With HSE06, we obtain for Ge1 Nb1 Ta1 (Pnma, No. 62) a density of states within about 0.4 eV of the Fermi energy of 0.302 states/eV per atom.

With AM05, we obtain for a neutral vacant Nb site (next to 1 C and 5 N) in C2 N6 Nb3 Ti5 (Pm, No. 6) (32 atoms/cell) a density of states within about 0.4 eV of the Fermi energy of 0.371 states/eV per atom.

Calculations on substitutional K on the Sr site in B1 Ge2 Ru2 Sr1 (P4/mmm, No. 123) (1-in-4 replacement) with HSE06 yield a density of states within about 0.4 eV of the Fermi energy of 0.191 states/eV per atom.

With r2SCAN, we obtain for Ca4FeMnNiC5 (Cm) a density of states within about 0.4 eV of the Fermi energy of 0.394 states/eV per atom, a spin polarisation near the Fermi level of -57.59 % and a maximum site-projected spin moment of 3.013 Bohr magnetons.

With HSE06, we obtain for a neutral vacant Pt site (site 5 of 5) in Mg3 Pt12 W1 (P4/mmm, No. 123) (32 atoms/cell) a density of states within about 0.4 eV of the Fermi energy of 0.511 states/eV per atom.

With LDA, we obtain for Ag1 Si1 Y1 (Pnma, No. 62) a density of states within about 0.4 eV of the Fermi energy of 0.271 states/eV per atom.

Calculations on neutral Ba on the Nb site in Ba3 Nb4 O12 (Im-3m, No. 229) (38 atoms/cell) with LDA yield a density of states within about 0.4 eV of the Fermi energy of 0.077 states/eV per atom.

Calculations on substitutional Pd on the Ag site (site 1 of 2) in Ag4 Al5 (P-1, No. 2) (1-in-16 replacement) with MS-PBEl yield a density of states within about 0.4 eV of the Fermi energy of 0.310 states/eV per atom.

Calculations on substitutional Ni on the Cr site in Cr1 Rh3 (Pm-3m, No. 221) (1-in-8 replacement) with PBEsol (remark: doubtful) yield a density of states within about 0.4 eV of the Fermi energy of 1.072 states/eV per atom, a spin polarisation near the Fermi level of 23.72 %, a total magnetic moment per cell of 6.724 Bohr magnetons and a maximum site-projected spin moment of 1.836 Bohr magnetons.

With HSE06, we obtain for substitutional Ta on the Ti site (14-fold site) in Ru1 Ti3 (P4/mmm, No. 123) (1-in-24 replacement) a density of states within about 0.4 eV of the Fermi energy of 0.772 states/eV per atom.

With PBEsol, we obtain for Li4 O4 Pt1 (I4/m, No. 87) (remark: doubtful: a missing or small moment may come from starting with too little spin, or none) a density of states within about 0.4 eV of the Fermi energy of 0.659 states/eV per atom.

Calculations on N1 Sc1 Ti1 (Pnma, No. 62) with LDA yield a density of states within about 0.4 eV of the Fermi energy of 0.820 states/eV per atom.

With optB88-vdW, we obtain for substitutional Cu on the Rh site in Mg1 Rh1 Zr1 (Pnma, No. 62) (1-in-8 replacement) a density of states within about 0.4 eV of the Fermi energy of 0.615 states/eV per atom.

With PBEsol, we obtain for Ge substituting for Al in LaAg3Al (I4mm) (1 in 5) a density of states within about 0.4 eV of the Fermi energy of 0.649 states/eV per atom.

With TM, we obtain for a neutral C vacancy (site 5 of 6) in WMoSi4C6 (P3m1) (48-atom cell) a density of states within about 0.4 eV of the Fermi energy of 0.332 states/eV per atom.

With optB88-vdW, we obtain for W substituting for Nb in Hf3NbMo2N6 (R3) (1 in 4) a density of states within about 0.4 eV of the Fermi energy of 0.275 states/eV per atom.

Calculations on B2 In1 V5 (Immm, No. 71) with r2SCAN+D3(BJ) yield a density of states within about 0.4 eV of the Fermi energy of 0.547 states/eV per atom.

Calculations on Co6 Ni4 Si19 Zn1 (C2, No. 5) with r2SCAN yield a density of states within about 0.4 eV of the Fermi energy of 0.260 states/eV per atom.

Calculations on Au2 Mg1 Sc3 (Pmc2_1, No. 26) with PBEsol yield a density of states within about 0.4 eV of the Fermi energy of 0.716 states/eV per atom.

Calculations on Ru1 Si1 Y1 (P4/nmm, No. 129) with HISS yield a density of states within about 0.4 eV of the Fermi energy of 0.453 states/eV per atom.

With HSE06, we obtain for a neutral vacant W site (site 2 of 3) in Mo1 Ta1 W6 (Cmmm, No. 65) (32 atoms/cell) a density of states within about 0.4 eV of the Fermi energy of 0.362 states/eV per atom.

Calculations on Ir5 Nb1 (P2/m, No. 10) with BLYP yield a density of states within about 0.4 eV of the Fermi energy of 0.772 states/eV per atom.

Calculations on a neutral Te vacancy in Ag3GaTe4 (I-42m) (32-atom cell) with HSE06 yield a density of states within about 0.4 eV of the Fermi energy of 0.487 states/eV per atom.

With WC, we obtain for C5 Mo1 Ti1 Zr3 (Cm, No. 8) a density of states within about 0.4 eV of the Fermi energy of 0.262 states/eV per atom.